Computed values

* Ba2MnSi3 in Fmmm: HSE06 density of states within about 0.4 eV of the Fermi level 0.334 states/eV per atom, spin polarisation near the Fermi level -20.69 %, largest spin moment on one atom 4.337 μB
* tetragonal Cu4Mg5Rh in P4/mmm, Al-on-Mg substitution (site 2 of 3), 1 in every 20 substituted: r2SCAN lattice constant a 3.117 Å, lattice constant c 15.41 Å, mean distance from the doped site to its 8 nearest neighbours 2.568 Å, change in volume per atom -0.803 %
* rhombohedral F6NbZn in R-3: PBEsol volume 13.9 Å³/atom
* CaGe2O5 in P-1: PBEsol0 calculated widest gap near the Fermi level 5.555 eV, calculated gap between filled and empty levels 5.555 eV